DFT results

Crystal	Space group	Case	Theory	Remark	Result
freestanding (100)-oriented antipolar Pbca ZrO₂ thin film with a thickness of 6 cation layers	-	indexed on a 10.1 × 5.3 × 5.1 Å cell, at -1.5% biaxial strain, bare	one-shot HSE06 on r²SCAN+rVV10 orbitals and geometries	not checked against measurements	surface formation energy (mean of both faces, relative to the equally strained crystal) 1.8 J m-2; relative energy (unstrained monoclinic P21/c bulk taken as zero) 566.3 meV per cation; energy of the equally strained parent crystal relative to the unstrained bulk monoclinic (P21/c) phase 70.3 meV per cation
surface step SiH₃OC(CH₃)(CHC(CH₃)(O))* → SiH₂OC(CH₃)(CHC(CH₃)(O))* + H* on the Si-terminated NiSi₂(111) surface	-	-	harmonic transition-state theory on RPBE//rev-vdW-DF2	-	base-10 logarithm of the per-site reverse rate constant in s⁻¹ at 300 °C and unit coverages 1.5; log₁₀ of the surface reaction probability per collision from the gas phase at 300 °C -11.5
substitutional Hf at the Ni site 1.7 Å below the Ni/Si-terminated NiSi(111) surface	-	axes b < a < c, Hf relaxes off the site	BEEF-vdW on rescaled rev-vdW-DF2 geometries	the same calculation in rev-vdW-DF2 missed its lab check on pure metals; a host atom moved far off its site; reference state: metastable, as a structure with a displaced host atom lies lower	ΔE_seg (this site minus the equivalent site at 4.0 Å depth) -1.05 eV
tin cluster (n = 6) on a monolayer MoS₂ support	-	lowest heaped or upright form	r²SCAN+rVV10	-	minimum Sn–Sn distance within the cluster 2.88 Å; nearest-neighbor distance to a surface S atom 3.40 Å; sum of the Bader charges of the cluster atoms 0.20 e; total Hirshfeld spin moment of the cluster 0.0 Bohr magnetons; binding energy of the cluster to the surface, relative to the free cluster in the same frozen geometry (positive if bound) 0.70 eV
gas-phase ion-pair formation e⁻ + BHMe2 → BMe2⁺ + H⁻ + e⁻	-	-	ωB97M-V//ωB97X-D3(BJ)	not checked against measurements	thermochemical threshold at 0 K 9.56 eV
gas-phase reaction Zr(MeCp)2Me(OMe) + H2O → Zr(MeCp)Me(OH)(OMe) + MeCpH	-	-	ωB97M-V//PBE0-D3(BJ)	not checked against measurements; the barrier from the reactants' complex may be much higher	apparent enthalpy barrier of the single step at 298 K, relative to infinitely separated reactants 88.3 kJ mol⁻¹; activation Gibbs energy ΔG‡ at 298 K and 1 bar for a single step, with separated reactants as the zero of energy 132 kJ mol⁻¹; activation Gibbs energy ΔG‡ at 500 K and 1 bar for a single step, with separated reactants as the zero of energy 164 kJ mol⁻¹; activation Gibbs energy ΔG‡ at 700 K and 1 bar for a single step, with separated reactants as the zero of energy 195 kJ mol⁻¹
C DB backed by three Si atoms near the 4H-SiC(0001)/Al₂O₃ interface	-	1.0 Å into the 4H-SiC from interface 2, the C face, (000-1), of 4H-SiC against Al2O3, total charge +1, reaction: among the atoms of C-H + H on an anion, a step that breaks C-H, O-Al and O-H and forms C-H, O-H and Al-O	HSE06	one path at one site in one model; a more direct path may be much lower; not checked against measurements	energy of the transition state relative to the neutral dangling bond alone, H2 in the gas and a hole at the valence edge of 4H-SiC -1.22 eV
a-SiO₂ with an OH site density of 4.1 sites/nm²	-	reaction [C2F3O2]* + Ru(EtCp)2 → EtCp* + [C2F3O2]Ru(EtCp) (Ru(EtCp)2 = bis(ethylcyclopentadienyl)ruthenium) at a full inhibitor layer of CF3COOH (bound by CF3COOH + OH* → C2O2F3* + H2O; 3.4 per nm²), 1.45 nm² cell, gas at 10 Pa	transition-state theory on HSE06-D3(BJ)//r²SCAN+rVV10	not checked against measurements; crowded by its periodic images; from a constrained structure, not a true saddle; one patch of a glass that a learned potential made; the slab has a lower form; with estimated vibrations	Ea(from adsorbed state, 250 °C) in the Arrhenius rate law 3.78 eV; log10 of the rate constant from the adsorbed state in s⁻¹ at 250 °C -25.3
hydroxylated monoclinic HfO2(-111), with 2.3 terminal OH and 2.3 bridging OH per nm²	-	surface O atom (bonded to 2 Hf, and to Si of the adsorbate; 0.6 Å below the adsorbate-free surface's top heavy atom) beside intact adsorbed (3-aminopropyl)triethoxysilane, coverage 0.76 per nm²	PBEsol ΔSCF on r²SCAN+rVV10 geometries	its lab check passed, but had no case like this; partly dissociated, with a bond stretched by over 18%; a bond of the surface opens	O 1s XPS peak position on a binding-energy scale zeroed at the adsorbate-free surface's vacuum level and calibrated with one measured line 535.67 eV; O 1s relative binding energy (substrate line set to zero) 0.33 eV
clean silicon (100) surface with p(2×2) dimer buckling	-	band of the antisymmetric C-H stretch of CH2 bonded to C and N (the higher in wavenumber of 2 such; one mode per cell) at the reacting site after the step Hf(NEtMe)4 → Hf(NEtMe)3* + NEtMe*, 1.2 nm² cell	r²SCAN+rVV10	the product may have lower forms	band position (harmonic approximation) 3018 cm⁻¹; anharmonicity-corrected wavenumber (Morse model) 2880 cm⁻¹; harmonic wavenumber after deuteration (H → D) 2240 cm⁻¹
tetragonal (P42/nmc) ZrO₂ doped with 12.5 at.% Te (cation basis)	-	stress-free, one quasi-random Zr28Te4O64 cell	r²SCAN+rVV10	the tetragonal cell is distorted, and is tetragonal only on average; the cell is held, and may deform if free	mean Z* of Te 5.29 e; mean Z* of Zr 5.47 e; mean Z* of O -2.72 e
beta-SiC	-	missing Si atom (v_Si), 3C polytype, charge -1, spin 3/2, about Td symmetry, nucleus: Si with 4 C at 1.89 Å, 3.46 Å from the atom with the most spin, mean of 12 alike	r²SCAN on HSE06 geometries	-	N↑ − N↓ in the atom's Voronoi cell -0.001 electrons
gas-phase dissociation GeMe(vinyl) → Ge(vinyl) + CH3	-	-	ωB97M-V//ωB97X-D3(BJ)	not checked against measurements	bond dissociation energy (BDE) at 0 K 2.78 eV
the aqueous oxidation of the Si-H bond of Si(OH)3-H by peracetic acid	-	3 further explicit waters, etchant at 1 mol/L, multistep oxidation	ωB97M-V/SMD//B3LYP-D4	this method missed its lab check; in ωB97M-V/SMD it lies below a neighboring minimum, so is no barrier from that side	Gibbs free energy difference ΔG at 25 °C of transition state 1 (Si-O formation accompanied by H transfer) with respect to the sum of the isolated reactants 65.2 kJ mol⁻¹
CFO* → CF* + O* on Ir(211)	-	-	optB88-vdW//rev-vdW-DF2	not checked against measurements	reaction energy E_rxn, non-interacting separate adsorbates -0.03 eV
C11b WSi₂ (103)[010] symmetric tilt grain boundary containing interstitial B	-	most stable site, one solute atom per 1.00 nm²	r2SCAN	-	minimum B-Si distance from the solute 1.92 Å; minimum B-W distance from the solute 2.19 Å; Bader charge on the B solute atom -2.41 e; Voronoi volume of the B solute 8.9 Å3
the gas-phase ion-pair formation e⁻ + AlMe2(NMe3) → AlMe2⁻ + NMe3⁺ + e⁻	-	-	r²SCAN-D4//ωB97X-D3(BJ)	not checked against measurements	thermochemical threshold at 0 K 7.77 eV
a-In–Ga–Zn–O with cation ratio In:Ga:Zn = 2:2:1	-	O atom (bonded to 3 In; to 3 In and 1 Zn without the defect; 3.31 Å from the defect) at interstitial H (charge -1; as a hydroxyl; nearest metals Zn at 2.5 Å, In at 2.7 Å, Zn at 2.7 Å, In at 3.0 Å and Ga at 3.1 Å)	HSE06 on r²SCAN geometries	such values missed their lab check; a learned potential made the glass; metals trap two of the electrons, and in HSE06 such forms are almost never as stable as charge +1	¹⁷O quadrupole coupling constant (C_Q) 5.02 MHz
bare cubic TaN(100), distorted	-	C atom (bonded to 2 C and O, and to Ta of the surface) of intact adsorbed hexafluoroacetylacetone (enol), coverage 0.65 per nm²	r²SCAN ΔSCF on r²SCAN+rVV10 geometries	not checked against measurements; the thin slab distorts; the surface is metastable, as it has a lower form; the slab is probably too thin, so it may be 0.4 eV off	core-level C 1s binding-energy shift (relative to C bonded to O and 2 C in gaseous Hhfac, 1.31, 1.36 and 1.52 Å from its heavy neighbours, after adding the adsorbate-free surface's work function) -4.65 eV; initial-state part of the C 1s shift (relative to C bonded to O and 2 C in gaseous Hhfac, 1.31, 1.36 and 1.52 Å from its heavy neighbours, after adding the adsorbate-free surface's work function) -2.18 eV; final-state (screening) part of the C 1s shift (relative to C bonded to O and 2 C in gaseous Hhfac, 1.31, 1.36 and 1.52 Å from its heavy neighbours, after adding the adsorbate-free surface's work function) -2.47 eV
YGa6	P4/nbm	r2SCAN structure	r²SCAN + SOC	-	average Fermi velocity 10.9 ×10⁵ m/s
AlF₃ on Rh(111)	-	-	RPBE//rev-vdW-DF2	the same calculation in rev-vdW-DF2 missed its lab check	adsorption energy, with more negative values meaning stronger binding -0.56 eV; E_f [reference phases: Al(s), HF(g), H₂(g)] -4.07 eV
Mo atom dissolved interstitially in amorphous TiO₂	-	mean over cells' lowest sites	DD-PBE0 on r²SCAN geometries	not checked against measurements; a learned potential made the glass; charge or spin leaves the guest in some cells; an electronic state is unsure	(4+/5+) CTL above the VBM 2.91 eV; (3+/4+) CTL above the VBM 3.09 eV
gaseous VMe4⁻	-	anion of: tetramethylvanadium	ωB97M-V//ωB97X-D3(BJ)	-	lowest-energy spin multiplicity 3
beta-Si₃N₄	-	As at the N position (As_N), charge -3, spin 1/2, on the N site with 3 Si at a mean 1.74 Å, about C1 symmetry, nucleus: Si with 3 N at 1.78 to 1.84 Å and 1 As at 2.33 Å, 2.33 Å from the atom with the most spin	HSE06	this charge is never the stable one; the isotropic part lacks core polarization	smallest-magnitude principal value of the ²⁹Si hyperfine tensor -218 MHz; middle principal silicon-29 HFC value by magnitude -225 MHz; silicon-29 hyperfine interaction along the principal axis of strongest coupling -275 MHz
a-In–Ga–Zn–O with cation ratio In:Ga:Zn = 1:2:1	-	O atom (bonded to 1 Ga and 2 Zn at 1.83 to 1.98 Å), defect-free, quenched sample 3	HSE06 on r²SCAN geometries	such values missed their lab check; a learned potential made the glass	¹⁷O quadrupole coupling constant (C_Q) -3.32 MHz
N on O's site in amorphous In-Zn oxide (In:Zn = 1:3)	-	at an O site originally bonded to Zn at 1.97 Å, Zn at 1.99 Å, Zn at 2.06 Å, In at 2.22 Å	HSE06 (relaxed in HSE06)	a learned potential made the glass; not checked against measurements, and a related check on crystals missed; one site in one model	(0/+) CTL below the CBM 0.65 eV; (-/0) CTL below the CBM 0.87 eV; (-/+) CTL above the VBM 1.42 eV; (0/+) CTL above the VBM 1.53 eV; (-/0) CTL above the VBM 1.32 eV
adsorbed MoF on Mo(321) with preadsorbed F at 5.4 atoms/nm²	-	1.11 nm² cell	rev-vdW-DF2	this method missed its lab check on clean surfaces; the layer rearranges into a higher form than its reference, and a lower one may exist	E_f [reference phases: Mo(s), HF(g), H₂(g)] -0.49 eV; change in adsorbate binding energy from the clean surface (positive = weakened, negative = strengthened) 0.69 eV
reaction Ni(CH3NC(CH3)NCH2)(Me-amd)* → Ni(Me-amd)* + CH3NC(CH3)NCH2* on Al/Ni-terminated NiAl(110)	-	Me-amd: N,N'-dimethylacetamidinate	rev-vdW-DF2	-	dTS(Ni-N), breaking bond 2.39 Å; TS imaginary mode frequency with a frozen slab (absolute value) 127 cm⁻¹; net charge on the adsorbate at the saddle point (Bader partitioning) -2.03 e; ZPE difference between transition state and initial state -0.05 eV
amorphous InGaZnO₄	-	Ga atom (bonded to 4 O at 1.83 to 1.90 Å), defect-free, quenched sample 4	r2SCAN	such values missed their lab check; a learned potential made the glass; the sign means little, as η is near 1	C_Q(⁷¹Ga) -14.7 MHz; quadrupolar asymmetry parameter ηQ 0.99
gas-phase reaction Cd(OtBu)2 → Cd(OH)(OtBu) + Me2C=CH2	-	-	PBE0-D3(BJ)	not checked against measurements	HTS − H_reactants at 298 K, single step 236.5 kJ mol⁻¹; single-step entropy of the transition state relative to the reactants at 298 K and 1 bar 18 J/(mol K)
clean (101̄0) surface of GaN following HF adsorption to a coverage of 4.1 molecules/nm²	-	removal of one surface atom as NH3(g), 0.99 nm² cell	RPBE//r²SCAN+rVV10	not checked against measurements; an upper bound	removal energy at the easiest site found, with any ligands taken from the surface 4.96 eV
In-Zn-O in the amorphous phase (In:Zn at. ratio 1:5)	-	O atom (bonded to 1 In and 3 Zn at 1.96 to 2.13 Å) (the higher in coupling of 2 such), defect-free, quenched sample 2	r2SCAN	such values missed their lab check; a learned potential made the glass	¹⁷O quadrupole coupling constant (C_Q) 1.82 MHz; quadrupolar asymmetry parameter ηQ 0.61